Computed values

r2SCAN+rVV10 gives the reaction TiCl4 → TiCl3* + Cl* at a full inhibitor layer of bis(dimethylamino)dimethylsilane (bound by SiMe2(NMe2)2 → SiC6H17N2* + ½ H2; 1.9 per nm²) on bare Ru(0001) slab (simulation cell cross-section 1.57 nm²) (remark: the inhibitors move aside, over an unknown barrier) a Bader charge of the reacting Ru atom at the transition state of -0.06 e, a Bader charge of the reacting Ti atom at the transition state of 1.63 e and a Bader charge of the reacting Cl atom at the transition state of -0.56 e.